| Crystal | Space group | Case | Theory | Remark | Result |
|---|---|---|---|---|---|
| ScAl₃N₄ (scandium aluminum nitride) | Amm2, No. 38 | Ni_Al | r2SCAN, against HSE06's band edges | - | donor ionization energy ΔE_D from the conduction band edge 3.22 eV; energy of the defect's acceptor level (E_VBM = 0) 2.35 eV; depth of the defect's deepest level from the nearer band edge 1.78 eV |
| BeCdGe₂As₄ | I4̄, No. 82 | Hᵢ | a hydrogen-like model (on r2SCAN's band mass) | a hydrogen-like estimate | donor ionization energy ΔE_D from the conduction band edge 0.01 eV; depth of the defect's deepest level from the nearer band edge 0.01 eV |
| InAl₃As₄ (indium aluminum arsenide) | P4̄3m, No. 215 | Cr_Al | r2SCAN, against HSE06's band edges | - | donor ionization energy ΔE_D from the conduction band edge 1.80 eV; energy of the defect's acceptor level (E_VBM = 0) 1.20 eV; depth of the defect's deepest level from the nearer band edge 0.98 eV |
| InAl₃P₄ (indium aluminum phosphide) | P4̄3m, No. 215 | Cr_Al | r2SCAN, against HSE06's band edges | - | donor ionization energy ΔE_D from the conduction band edge 1.75 eV; energy of the defect's acceptor level (E_VBM = 0) 1.55 eV; depth of the defect's deepest level from the nearer band edge 0.85 eV; defect PL peak position 1.37 eV; classical energy barrier to non-radiative capture at the defect 2.61 eV |
| zinc cyanamide | I4̄2d, No. 122 | Feᵢ | r2SCAN, against HSE06's band edges | - | donor ionization energy ΔE_D from the conduction band edge 2.08 eV; energy of the defect's acceptor level (E_VBM = 0) 3.52 eV; depth of the defect's deepest level from the nearer band edge 2.17 eV |
| Cu₂ZnSiSe₂S₂ | C2, No. 5 | Nb_Cu | r2SCAN, against HSE06's band edges | - | donor ionization energy ΔE_D from the conduction band edge 0.57 eV; energy of the defect's acceptor level (E_VBM = 0) 1.85 eV; defect PL peak position 0.86 eV |
| Cu₂CdSnSe₃S | Cm, No. 8 | Liᵢ | a hydrogen-like model (on r2SCAN's band mass) | a hydrogen-like estimate | donor ionization energy ΔE_D from the conduction band edge 0.01 eV; depth of the defect's deepest level from the nearer band edge 0.01 eV |
| CaFe2O4-type strontium indate | - | Ru_In | r2SCAN, against HSE06's band edges | - | donor ionization energy ΔE_D from the conduction band edge 0.73 eV; depth of the defect's deepest level from the nearer band edge 1.66 eV |